DFT results

C10H11ClN2O2S (#2) was studied in r2SCAN+rVV10, where its average Bader volume per C atom equals 8.9 Å^3, its average Bader volume per H atom equals 5.8 Å^3, its average Bader volume per O atom equals 15.8 Å^3, its average Bader volume per N atom equals 13.6 Å^3, its average Bader volume per S atom equals 31.3 Å^3 and its average Bader volume per Cl atom equals 30.0 Å^3.
Pt2TaTi (#123) was studied in r2SCAN, where its average Bader volume per Ti atom equals 9.6 Å^3, its average Bader volume per Ta atom equals 14.0 Å^3 and its average Bader volume per Pt atom equals 19.5 Å^3.
Within r2SCAN, AuCuS (#63) is found to have an average Bader volume per Cu atom of 14.8 Å^3, an average Bader volume per Au atom of 26.2 Å^3 and an average Bader volume per S atom of 20.7 Å^3.
Mo3NbV2 (#123) was studied in r2SCAN, where its average Bader volume per Nb atom equals 14.6 Å^3, its average Bader volume per V atom equals 11.0 Å^3 and its average Bader volume per Mo atom equals 18.0 Å^3.